| Crystal | System | Method | Remark | Preferred charge state for a Fermi level at the valence band top of amorphous In₂O₃ [e] | Stable charge state at the CBM of amorphous In₂O₃ [e] |
|---|---|---|---|---|---|
| Cu on In's site with added H near the interface of amorphous HfO2 on amorphous In2O3 | 3.2 Å into the amorphous In2O3 from interface 1 | DFT (r2SCAN) | one site in one model; shallow levels aren't counted; includes a wider rearrangement of the stack; a more oxidized form may be more stable; its depth differs with its charge | 4 | 0.00 |